Computed values

Task: estimate the DFT-r2SCAN result for LaY₂Rh [Cmcm].
Answer: calculated band gap 0.0 eV